DFT results

r2SCAN run on Ba2Zn(BO3)2 in R-3m finished: mean Bader basin volume (Ba) = 21.6 Å³, mean Bader basin volume (Zn) = 8.8 Å³, mean Bader basin volume (B) = 1.6 Å³, mean Bader basin volume (O) = 13.7 Å³